First-principles data

With r²SCAN+rVV10, we obtain for the 180° domain wall on (110) in tetragonal KNbO3 (at -2% biaxial strain across the polar axis) an average potassium bond length within a domain of 2.824 angstrom, an average niobium bond length within a domain of 2.004 angstrom, a d_mean(K) at the domain wall of 2.823 angstrom, a d_mean(Nb) at the domain wall of 2.004 angstrom, a mean bond length about K atoms at the energy maximum along the wall-migration path of 2.824 angstrom and a mean bond length about Nb atoms at the energy maximum along the wall-migration path of 2.002 angstrom.

With r²SCAN+rVV10, we obtain for perovskite KTaO3 ((001) film at +2% biaxial strain, space group Amm2) (remark: not checked against measurements) a mean bond distance around K of 2.840 angstrom, a shortest K bond length of 2.771 angstrom, an effective coordination number (ECoN) of K of 11.9, a maximum potassium offset with respect to its site in the ideal structure of 0.09 angstrom, a mean bond distance around Ta of 1.989 angstrom and a shortest Ta bond length of 1.924 angstrom.